Calculated properties

- Ti<sub>2</sub>PoO<sub>6</sub> (Pbcn): PBEsol-1/2 band gap in PBEsol-1/2 3.70 eV